First-principles data

[r2SCAN] Ta4CoGe in I422: lattice parameter a = 6.192 Å, c-axis lattice parameter = 5.018 Å, ρ = 14.77 g/cm^3, average nearest-neighbor distance = 2.600 Å, mean bond length at the Ge site for 10-fold coordination = 2.618 Å
[r2SCAN] corundum V2O3 (remark: doubtful; without LO-TO splitting): highest optical phonon frequency at Γ = 570 1/cm
[HSE06] ordered In0.5Al0.5P0.5Sb0.5 in Pmm2, #25: average volume per atom = 27.0 A^3/atom
[vdW-DF3-opt1] Sn3Zr2S10 in P-3m1, #164: computed minimum direct band gap = 1.358 eV
[HSE06] CaPtPb2O6 in Cmmm, +1.5% uniaxial strain along [100]: average volume per atom = 13.9 A^3/atom
[PBEsol] Al3PtLa2CaGe2 in Amm2, #38: electrical resistivity at 300 K = 94.8 μΩ cm
[optB88-vdW] SnIn in P4/mmm, #123: softest optical mode frequency at q = 0 (negative if unstable) = 22.16 1/cm
[PET-OMat-S (machine-learned potential)] SnTi2 in P63/mmc, #194, +3% (0001) biaxial strain: ΔE vs. the undeformed cell = 27.10 meV atom⁻¹, avg. in-plane stress (+ = tension) = 7.314 GPa
[HSE06] Ag2PdNiO4 in P2/m, #10: average volume per atom = 12.6 A^3/atom
[PBEsol] VMoAl2N4 in P3m1, #156: formation energy from the elements = -0.91 eV atom⁻¹
[PET-MAD-S 1.6 (machine-learned potential)] CuBa2O3 in Immm, #71, -1% axial strain in the [001] direction: ΔE vs. the undeformed cell = 0.587 meV atom⁻¹, uniaxial tensile stress (negative in compression) = -1.121 GPa
[PET-OMAD-S (machine-learned potential)] MgGa2GeN4 in I-42m: arithmetic mean of the Voigt and Reuss shear moduli = 86.60 GPa, E_Hill = 221.4 GPa, C11 = 243.7 GPa, C12 = 120.8 GPa, C13 = 137.7 GPa, C33 = 217.9 GPa
[r2SCAN] CuAuSi in F-43m, #216: lattice parameter a = 5.743 Å, ρ = 10.12 g/cm^3, average nearest-neighbor distance = 2.487 Å
[r2SCAN] Y2La2O4TeSe in Amm2, #38, +2% biaxial (001) strain at constant perpendicular cell length: computed minimum direct band gap = 2.520 eV
[PBEsol] BaAs2B2O7 in R32: static dielectric constant κ = 11.0
[PBEsol] ZrNiCuAl in P-3m1: polycrystalline shear wave velocity = 3.256 km s⁻¹, Debye temperature (elastic) = 442.1 K